optB88-vdW//rev-vdW-DF2 predicts that adsorbed CH$_3$CH$_2$CH$_2$CH$_3$ on Co(0001) (remark: the same calculation in rev-vdW-DF2 missed its lab check) has an adsorption energy (negative values indicate binding) of -0.55 eV and an energy of formation from CH$_4$(g) and H$_2$(g) of 1.41 eV.
rev-vdW-DF2 gives surface-bound CH$_3$ on (10$\bar{1}$1)-oriented hexagonal MoSi$_2$ with silicon termination (remark: this method missed its lab check) an adsorption energy (negative values indicate binding) of -2.48 eV and an energy of formation from CH$_4$(g) and H$_2$(g) of -0.02 eV.
r2SCAN+rVV10//rev-vdW-DF2 predicts that adsorbed CH$_3$CH$_2$OH on Rh(111) (remark: the same calculation in rev-vdW-DF2 missed its lab check; the slab's lower magnetic state isn't used) has an adsorption energy (negative values indicate binding) of -0.95 eV and a ΔE$_f$ (vs. CH$_4$(g), H$_2$O(g), H$_2$(g)) of 0.89 eV.
rev-vdW-DF2 predicts that SiH$_4$ adsorbed on the clean IrO$_2$(110) surface (associative (non-dissociative) adsorption at 0.83 nm⁻²) (remark: the same calculation in r2SCAN+rVV10 missed its lab check; the thin slab distorts; at best metastable, as a reacted form is lower in r2SCAN+rVV10) has an E$_{ads}$ (negative for stable adsorption) of -1.43 eV.
r2SCAN+rVV10 gives CHF$_3$ adsorbed on fluorinated rutile TiO$_2$(110) with 5.2 terminal and 5.2 bridging F per nm² (associative (non-dissociative) adsorption at 0.87 nm⁻²) (remark: not checked against measurements; depends on the slab's thickness; the surface is metastable, as it has a lower form) an E$_{ads}$ (negative for stable adsorption) of -0.27 eV.
optB88-vdW//rev-vdW-DF2 gives SiH$_4$ adsorbed on the Mo(110) surface precovered with 8.9 × 10^14 Cl atoms/cm² (lateral cell area: 1.12 nm²) (remark: the same calculation in rev-vdW-DF2 missed its lab check on clean surfaces; an adsorbed state may be short-lived; it may split as it lands) an adsorption energy (negative values indicate binding) of -0.25 eV.
r2SCAN+rVV10 gives trisilylamine adsorbed on Si(111), with one CH3 on each top Si atom (associative (non-dissociative) adsorption at 0.87 nm⁻²) (remark: not checked against measurements) an E$_{ads}$ (negative for stable adsorption) of -0.38 eV.
RPA+rSE@PBEsol//r2SCAN+rVV10 gives SiCl$_4$ on the silanol-free α-quartz SiO$_2$(0001) surface terminated by Si–O–Si bridges (associative (non-dissociative) adsorption at 0.70 nm⁻²) (remark: not checked against measurements) an E$_{ads}$ (negative for stable adsorption) of -0.31 eV.
r2SCAN+rVV10 gives BEt3 adsorbed on bare Cu(111) (associative (non-dissociative) adsorption at 1.14 nm⁻²) (remark: this method missed its lab check) an E$_{ads}$ (negative for stable adsorption) of -0.86 eV.
rev-vdW-DF2 predicts that C$_2$H$_4$ adspecies on the Si termination of NiSi$_2$(111) (remark: this method missed its lab check) has an adsorption energy (negative values indicate binding) of -1.13 eV and an energy of formation from CH$_4$(g) and H$_2$(g) of 1.22 eV.
ωB97M-V//r2SCAN+rVV10 gives Sn(NMe2)4 adsorbed on hydroxylated monoclinic HfO2(-111), with 2.3 terminal OH and 2.3 bridging OH per nm² (coverage 0.76 per nm², intact) (remark: not checked against measurements; at best metastable, as a reacted form is lower in r2SCAN+rVV10) an E$_{ads}$ (negative for stable adsorption) of -2.50 eV.
RPBE-D3//r2SCAN+rVV10 predicts that Ta(NMe2)5 adsorbed on AlN(0001), with NH2 on three in four of the top Al atoms and NH3 on the rest (coverage 1.00 per nm², intact) (remark: not checked against measurements; the slab has an unscreened polarization field) has an E$_{ads}$ (negative for stable adsorption) of -0.83 eV.
RPBE//rev-vdW-DF2 gives Al(C2H5)3 adsorbed on Al/Sc-terminated Al3Sc(111) precovered with 10.3 Sc per nm² (1.16 nm² cell) (remark: the same calculation in rev-vdW-DF2 missed its lab check on clean surfaces; the surface itself rearranges) an adsorption energy (negative values indicate binding) of -1.77 eV and a change in E$_{ads}$ with respect to the pristine surface (positive = less strongly bound) of -1.72 eV.
rev-vdW-DF2//r2SCAN+rVV10 predicts that Hf(OtBu)4 adsorbed on β-Si3N4(0001) with 6.0 F and 6.0 NH per nm² (associative (non-dissociative) adsorption at 0.67 nm⁻²) (remark: not checked against measurements) has an E$_{ads}$ (negative for stable adsorption) of -0.66 eV.
RPBE-D3//r2SCAN+rVV10 predicts that AlMe2Cl adsorbed on chlorinated α-Al2O3(0001), with 5.1 terminal Cl and 5.1 bridging OH per nm² (coverage 0.73 per nm², intact) (remark: not checked against measurements; counts from the monomer, though the vapour can be largely dimers) has an E$_{ads}$ (negative for stable adsorption) of -0.56 eV.
ωB97M-V//r2SCAN+rVV10 predicts that 1,2,4-triazole adsorbed on amorphous Si2N2O with 1.7 NH2, 3.4 OH and 3.4 NH per nm² (coverage 0.85 per nm², intact) (remark: not checked against measurements; one small patch, and a learned potential made the glass; the surface is metastable, as it has a lower form) has an E$_{ads}$ (negative for stable adsorption) of -0.82 eV.
vdW-DF2 gives Ti(OMe)4 adsorbed on bare TiN(100) (associative (non-dissociative) adsorption at 0.86 nm⁻²) (remark: the same calculation in r2SCAN+rVV10 missed its lab check; counts from the monomer, though the vapour can be largely dimers) an E$_{ads}$ (negative for stable adsorption) of -3.36 eV.
RPBE gives N$_2$H$_4$ adsorbed on Ir(111)-(2×2)-O with 0.25 ML O in fcc hollows (associative (non-dissociative) adsorption at 0.98 nm⁻²) (remark: not checked against measurements) an E$_{ads}$ (negative for stable adsorption) of -1.04 eV.
RPBE//rev-vdW-DF2 gives H$_2$O adsorbed on the (0001) face of ruthenium with an existing adlayer of 1.9 EtCp/nm² (lateral cell area: 1.59 nm²) (remark: the same calculation in rev-vdW-DF2 missed its lab check on clean surfaces) an adsorption energy (negative values indicate binding) of 0.17 eV.
rev-vdW-DF2 gives SiH4 adsorbed on bare WC(0001), ending in W (coverage 1.14 per nm², intact) (remark: the same calculation in r2SCAN+rVV10 missed its lab check; at best metastable, as a reacted form is lower in r2SCAN+rVV10) an E$_{ads}$ (negative for stable adsorption) of -2.73 eV.
rev-vdW-DF2//r2SCAN+rVV10 predicts that Ti(NMe2)4 adsorbed on a free monolayer of h-BN (coverage 0.74 per nm², intact) (remark: not checked against measurements) has an E$_{ads}$ (negative for stable adsorption) of -0.57 eV.
optB88-vdW//rev-vdW-DF2 gives HF adsorbed on Si-terminated MnP-type RhSi(011) (axes b < a < c) (remark: the same calculation in rev-vdW-DF2 missed its lab check) an adsorption energy (negative values indicate binding) of -0.33 eV.
ωB97M-V//r2SCAN+rVV10 predicts that ZrCp(NMe2)3 adsorbed on 4H-SiC(0001), with one H on each top Si atom (associative (non-dissociative) adsorption at 1.02 nm⁻²) (remark: not checked against measurements) has an E$_{ads}$ (negative for stable adsorption) of -0.78 eV.
r2SCAN+rVV10 predicts that Si(CH3)3N(CH3)2(ads) on clean Ta(110) (associative (non-dissociative) adsorption at 0.81 nm⁻²) (remark: this method missed its lab check) has an E$_{ads}$ (negative for stable adsorption) of -1.22 eV.